With r2SCAN on HSE06 geometries, we obtain for a Vac$_\text{O}$-B$_\text{Si}$ pair in α-quartz silica in P3$_2$21 (charge 0, spin 1/2, about C1 symmetry, nucleus: Si with 3 O at 1.62 to 1.63 Å, with the most spin) a ∫(ρ↑ − ρ↓) dV over the atom's Voronoi cell of 0.698 electrons.

Calculations on solid Zn(C8H11N2)(tBu) (C8H11N2 has SMILES CC(C)N=Cc1ccc[n-]1) (molecular crystal, space group P21/c, 4 formula units per primitive cell) with rev-vdW-DF2 yield a D$_{calc}$ of 1.352 g/cm³ and a lattice parameter (unique axis) of 8.752 angstrom.

Calculations on MoF6 adsorbed on a full inhibitor layer of acetic acid (bound by AcOH + NH2* → C2H3O2* + NH3; 4.3 per nm²) on amorphous Si$_3$N$_4$ with surface densities of 4.3 NH$_2$ and 4.3 NH per nm² (1.16 nm² cell) with transition-state theory on rev-vdW-DF2//r2SCAN+rVV10 (remark: not checked against measurements; one patch of a glass that a learned potential made; the slab has a lower form; with estimated vibrations) yield an Arrhenius parameter E$_a$ of molecular desorption at 400 °C of 0.30 eV, a log10(k$_{des}$/s⁻¹) for molecular desorption at 250 °C of 12.4 and a log10(k$_{des}$/s⁻¹) for molecular desorption at 400 °C of 13.1.

Calculations on a Ga atom (neighbours O at 1.82, 1.84, 1.85 and 1.85 Å; nearest metal Ga at 3.07 Å) in amorphous Ga-Zn oxide (Ga:Zn = 5:1) (defect-free, quenched sample 1) with r2SCAN ΔSCF (remark: not checked against measurements; a learned potential made the glass) yield a core-electron binding energy shift ΔCEBE of Ga 2p from the Ga mean in the defect-free film of 0.21 eV.